Calculated properties

| formula | space group | system | experiment | theory | remark | result |
|---|---|---|---|---|---|---|
| trigonal PdLiRbF6 | P312 | - | - | GGA-PBEsol | - | computed bandgap energy 2.30 eV |
| hexagonal SnGa2Au2 | P63/mmc | (0001) surface, film 12.8 angstroms in thickness | - | HSE06 hybrid DFT | doubtful | density of electronic states g(E) within roughly 0.2 eV on either side of the Fermi level 0.359 states/eV per atom |
| D03 Fe3Ge | - | (110) surface, film 6.0 angstroms in thickness | - | PBEsol+DMFT | - | largest lasting magnetic moment of any d shell in the paramagnetic regime 2.390 Bohr magnetons; largest instantaneous d-electron local moment 2.658 Bohr magnetons |
| Y2ZnIn | P4/mmm | - | - | GGA-PBEsol | - | elastic stiffness coefficient c13 55.42 GPa; elastic stiffness coefficient c33 91.43 GPa; elastic stiffness coefficient c44 56.29 GPa; polycrystalline Poisson's ratio ν (Hill average) 0.270; longitudinal sound velocity vl (polycrystalline) 4.280 km/s; polycrystalline transverse sound velocity 2.403 km/s |
| BaSrNiO4 | Cmcm | - | - | GGA-PBEsol | - | volume 13.3 Å³/atom |
| trigonal ordered Sn0.5Ge0.5S0.25Se1.75 | P3m1 | - | - | HSE06+D3(BJ) | - | computed width of the largest electronic gap close to EF 0.528 eV; computed energy of the lowest unoccupied state relative to the highest occupied state 0.528 eV |
| tetragonal NiCaCN | P4/nmm | B(N) center, substitution level 1/8 | - | SCAN | - | density of electronic states g(E) within roughly 0.4 eV on either side of the Fermi level 0.321 states/eV per atom |
| DyCoIn5 | P4/mmm | Sn substituting for In (12-fold site), 1 in 20 | - | GGA-PBEsol | doubtful | net spin magnetisation per cell 18.1 Bohr magnetons |
| SnFr2I4 | - | (100)-oriented film, thickness ≈ 12 Å, indices referred to the ordered cell, Cl substituted for the outermost I | - | r2SCAN meta-GGA | - | electron affinity (EA) 2.90 eV |
| rhombohedral Sn2NbS6 | R-3 | nanosheet, 1 monolayer | - | rMGGAC | - | density of electronic states g(E) within roughly 0.2 eV on either side of the Fermi level 0.270 states/eV per atom |
| Ti2CoAl | R3m | - | - | EAM (force field) | doubtful: it relaxed to a cell whose proportions differ from the given one's by over 8% | Hill-averaged shear modulus GH 36.28 GPa; VRH Young's modulus 97.00 GPa; elastic stiffness coefficient c11 171.3 GPa; elastic stiffness coefficient c12 79.11 GPa; elastic stiffness coefficient c13 58.89 GPa; elastic stiffness coefficient c33 158.1 GPa |
| Hf2Si | I4/mcm | Nb substituting for Hf, 25% Nb | - | HSE12+SOC | - | density of electronic states g(E) within roughly 0.4 eV on either side of the Fermi level 0.323 states/eV per atom |
| cubic AlSb (aluminium antimonide) | F-43m | Na(Al) center, substitution level 1/16 | undoped AlSb (F-43m): band gap 1.65 eV (300 K) | r²SCAN0 | - | computed width of the largest electronic gap close to EF 1.758 eV; computed energy of the lowest unoccupied state relative to the highest occupied state 0.000 eV |
| tetragonal NiCoLaP2 | I-4m2 | - | - | BEEF-vdW | - | density of electronic states g(E) within roughly 0.2 eV on either side of the Fermi level 0.791 states/eV per atom; spin polarisation of the electronic states near the Fermi level -22.78 %; largest atomic spin magnetic moment 0.830 Bohr magnetons |
| orthorhombic Pt5Mg2Sb | Pbam | As(Sb) center, substitution level 1/4 | - | GGA-PBEsol | - | density of electronic states g(E) within roughly 0.4 eV on either side of the Fermi level 0.360 states/eV per atom |
| tetragonal Cu2Pt9Co | P4/mmm | neutral V(Pt) center (site 3 of 4), 48-atom simulation cell | - | r2SCAN meta-GGA | doubtful: the run may have ended in a false, metastable or unconverged electronic or spin state | density of electronic states g(E) within roughly 0.4 eV on either side of the Fermi level 0.856 states/eV per atom; spin polarisation of the electronic states near the Fermi level -12.13 %; net spin magnetisation per cell 11.73 Bohr magnetons |